Simulation summary

| compound | case | method | remark | result |
|---|---|---|---|---|
| gas-phase oxidative addition of CH<sub>3</sub>CH<sub>2</sub>I to the acetylacetonate complex Ir(C<sub>2</sub>H<sub>4</sub>)(acac), yielding the iodine-bearing product Ir(C<sub>2</sub>H<sub>4</sub>)(C<sub>2</sub>H<sub>5</sub>)(acac)I | acac: acetylacetonate | ωB97X-D3(BJ) | - | reaction entropy at 298 K and 1 bar -192.5 J/(mol K); zero-point contribution to the reaction enthalpy 7.8 kJ/mol |
| the gas-phase protolysis MoH2Cp2 + HBr → MoHCp2Br + H2 | - | ωB97X-D3(BJ) | - | reaction entropy at 298 K and 1 bar -24.3 J/(mol K); zero-point contribution to the reaction enthalpy -5.0 kJ/mol |
| homogeneous gas-phase protolytic reaction between AlH(CH<sub>3</sub>)I and HI producing AlHI<sub>2</sub> and CH<sub>4</sub> | - | ωB97X-D3(BJ) | - | reaction entropy at 298 K and 1 bar -23.8 J/(mol K); zero-point contribution to the reaction enthalpy 13.1 kJ/mol |
| the gas-phase protolysis Ti(OH)2I2 + H2O → Ti(OH)3I + HI | - | ωB97X-D3(BJ) | - | reaction entropy at 298 K and 1 bar 4.8 J/(mol K); zero-point contribution to the reaction enthalpy -10.0 kJ/mol |
| the gas-phase ligand exchange Nb(N(CH3)2)5 + BH3 → NbH(N(CH3)2)4 + BH2N(CH3)2 | - | ωB97X-D3(BJ) | - | reaction entropy at 298 K and 1 bar 47.5 J/(mol K); zero-point contribution to the reaction enthalpy 9.5 kJ/mol |
| gas-phase reaction Cr(CO)5(NMe3) → Cr(CO)4(NMe3) + CO | - | PBE0-D3(BJ) | this method missed its lab check | reaction entropy at 298 K and 1 bar 156 J/(mol K) |
| homogeneous gas-phase protolytic reaction between Ti(CH<sub>3</sub>O)<sub>3</sub>Cl and CH<sub>3</sub>OH producing Ti(CH<sub>3</sub>O)<sub>4</sub> and HCl | - | ωB97X-D3(BJ) | - | reaction entropy at 298 K and 1 bar -11.0 J/(mol K); zero-point contribution to the reaction enthalpy -12.6 kJ/mol |
| gas-phase insertion pathway from SiH<sub>2</sub>Cl<sub>2</sub> + SiHCl to SiH<sub>2</sub>ClSiHCl<sub>2</sub> | - | ωB97X-D3(BJ) | - | reaction entropy at 298 K and 1 bar -154.5 J/(mol K); zero-point contribution to the reaction enthalpy 9.3 kJ/mol |
| Rh(hfac)(CO)<sub>2</sub> + CH<sub>3</sub>OH → RhH(CH<sub>3</sub>O)(hfac)(CO)<sub>2</sub> (gas phase, oxidative addition) | hfac: hexafluoroacetylacetonate | ωB97X-D3(BJ) | a species has a lower, rearranged form | reaction entropy at 298 K and 1 bar -165.8 J/(mol K); zero-point contribution to the reaction enthalpy -0.8 kJ/mol |
| gas-phase abstraction Ru(C2H5)Cp(CO)2 + Br → Ru(CH3CH)Cp(CO)2 + HBr | - | ωB97X-D3(BJ) | - | reaction entropy at 298 K and 1 bar 37.5 J/(mol K); zero-point contribution to the reaction enthalpy -21.7 kJ/mol |
| RuHCl(CO)<sub>3</sub> + SiH<sub>4</sub> → RuH<sub>2</sub>(CO)<sub>3</sub> + SiH<sub>3</sub>Cl (gas-phase ligand exchange) | - | ωB97X-D3(BJ) | - | reaction entropy at 298 K and 1 bar 15.4 J/(mol K); zero-point contribution to the reaction enthalpy 1.6 kJ/mol |
| gas-phase ligand exchange Ir(hfac)(CO)2 + SiH3N(CH3)2 → Ir(N(CH3)2)(CO)2 + SiH3OC(CF3)(CHC(CF3)(O)) | hfac: hexafluoroacetylacetonate | ωB97X-D3(BJ) | - | reaction entropy at 298 K and 1 bar 18.0 J/(mol K); zero-point contribution to the reaction enthalpy -0.3 kJ/mol |